{"formula": "CaF2", "sg": "Fm-3m", "case": "point defect Ru_Ca", "xc": "DD-RSH-CAM", "remark": "this charge state isn't settled", "nearest-neighbor Ru-F distance (charge state +1) [angstrom]": 2.02, "distance of the Ru atom from the lattice site, charge +1 [angstrom]": 0.00, "nearest-neighbor Ru-F distance (charge state 0) [angstrom]": 2.35, "distance of the Ru atom from the lattice site, charge 0 [angstrom]": 0.00, "nearest-neighbor Ru-F distance (charge state -1) [angstrom]": 2.09, "distance of the Ru atom from the lattice site, charge -1 [angstrom]": 1.33}